{"formula": "surface reaction C2H5* + O* ⟶ CH3CH* + OH* on the Ru(0001) slab", "xc": "RPBE//rev-vdW-DF2", "E_a relative to separately adsorbed reactants [eV]": 1.38}
{"formula": "surface reaction MoO2(C2H5)F* + H* ⟶ MoO2F* + C2H6* on the Mo(110) slab", "xc": "optB88-vdW//rev-vdW-DF2", "remark": "the same calculation in rev-vdW-DF2 missed its lab check; the saddle is only one stage's, and another may be higher; DFT didn't follow the whole path", "E_a relative to separately adsorbed reactants [eV]": 0.70}
{"formula": "reaction Rh(EtCp)(cod)* + O* → Rh(cyclo[CH2CH2CHCHCH2CHCHCH])(EtCp)* + OH* on Rh(111)", "case": "cod: 1,5-cyclooctadiene", "xc": "r2SCAN+rVV10//rev-vdW-DF2", "remark": "the same calculation in rev-vdW-DF2 missed its lab check; the slab's lower magnetic state isn't used", "E_a relative to separately adsorbed reactants [eV]": 1.32}